Computed values

1. HfPd2In (space group P4/mmm): r²SCAN+SOC volume 18.1 Å³/atom
2. cadmium dolomite (Mg0.5Cd0.5CO3), [11-20] axis strained uniaxially by -1.5%: MACE-MPA-0 (machine-learned potential) energy relative to the unstrained cell 1.127 meV/atom, uniaxial stress, positive in tension -2.230 GPa
3. NbWPtCu (space group Pmm2), at p = 8 GPa: HSE06 calculated band gap 0.00 eV
4. Ti2WSn (space group Cmcm), shear strain of +2.25% between the [010] and [001] directions: PBEsol density of states within about 0.2 eV of the Fermi level 0.410 states/eV per atom, energy relative to the unstrained cell 1.617 meV/atom, shear stress 1.327 GPa